Crystal & Symmetry & Functional & Remark & Result \\
\hline
1L GaTe contacted by Ti(0001) & - & r²SCAN+rVV10 & - & unrelaxed work of separation 1.52 J/m²; spacing 2.46 Å; work function of the contact 4.54 eV; change of vacuum level on adding the sheet -0.314 eV \\
tetragonal LiOH(001) on orthorhombic SrBi$_{2}$Ta$_{2}$O$_{9}$(100) & - & r²SCAN+rVV10 & - & shortest distance across 1.65 Å; interface dipole -2.94 eV \\
Rh2 Si2 Y1 & I4/mmm & r2SCAN meta-GGA & - & theoretical band gap 0.00 eV \\
tetragonal TiAl(110) contact on tetragonal TeO$_{2}$(100) & - & r²SCAN+rVV10 with HSE06 band edges & this method failed a lab check: a barrier's change between two metals on one substrate & electron barrier 1.67 eV; hole barrier 2.46 eV \\
tetragonal LaCuOS(101) on cubic Mg$_{2}$Sn(111) & - & r²SCAN+rVV10 & - & work of separation 0.848 J/m²; shortest distance across 1.98 Å; interface dipole 0.127 eV \\
Cd(0001) on a KBr(001) substrate & - & r²SCAN+rVV10 & this method failed a lab check: a work of adhesion's change between two substrates & work of separation 0.290 J/m²; work of adhesion (at most twice the metal's surface energy) 0.288 J/m²; contact angle 112 degrees \\
TaZn/amorphous Al$_{2}$O$_{3}$ & - & r2SCAN meta-GGA & a learned potential made the glass & work function of the parted electrode 4.04 eV; unrelaxed work of separation 1.15 J/m² \\
rhombohedral GaF$_{3}$(01$\bar{1}$2) on orthorhombic antiperovskite Sr$_{3}$SiO(010), coincidence cell 3 & - & r²SCAN+rVV10 & - & work of separation 2.12 J/m²; shortest distance across 1.86 Å; interface dipole 4.93 eV \\
Cd4 O1 S3 & I$\bar{4}$2m & r2SCAN meta-GGA & - & density 5.13 g/cm³; energy above competing phases 51 meV/atom; cohesive energy 2.87 eV/atom \\
Im-3m Nb(110) on P21/c LaVO4(010) & - & r²SCAN+rVV10 with HSE06 band edges & this method failed a lab check: a barrier's change between two metals on one substrate & electron barrier 0.639 eV; hole barrier 4.48 eV \\
hexagonal SrAg$_{5}$(0001) on cubic PbS(100) & - & r²SCAN+rVV10 & this method failed a lab check: work of separation & work of separation 0.998 J/m² \\
1L ZrSe$_{2}$ contacted by Sb(0001) & - & r²SCAN+rVV10 with HSE06 band edges & this method failed a lab check: a barrier's change between two contacts, against spectra & electron barrier 0.212 eV; hole barrier 0.830 eV \\